Within r²SCAN, hexagonal GaN2PZr4 (space group P-6m2) is found to have an average QTAIM atomic volume of Zr of 13.5 Å3, an average QTAIM atomic volume of Ga of 24.7 Å3, an average QTAIM atomic volume of P of 21.0 Å3 and an average QTAIM atomic volume of N of 12.9 Å3.
rhombohedral AgMnSe2 (space group R3m) was studied in r²SCAN, where its bulk modulus B equals 63 GPa.